First-principles data

Formula; Space group; Case; Theory; Result
C9H7N5; P-1, triclinic; at 4.5 GPa; r2SCAN+D3(BJ)-ATM; conduction-band effective mass 2.61 m0
Mn2Ga2Si; P-3m1, trigonal; -3% biaxial strain in the (0001) plane; DFT-LDA; "E(ε) − E(0) 31.79 meV per atom; average in-plane normal stress (+ tensile, − compressive) -12.68 GPa"
La4PdPt3Si4; C2, monoclinic; +1% biaxial strain in the (001) plane; r²SCAN; "maximum distance from La to its first-shell neighbors 3.323 Å; lattice strain Δd/d0 of the (001) planes -1.035 %"
SrPtSbAs; Pm, monoclinic; -; r²SCAN; D(E) averaged from about 0.4 eV below to about 0.4 eV above EF 0.329 states/eV per atom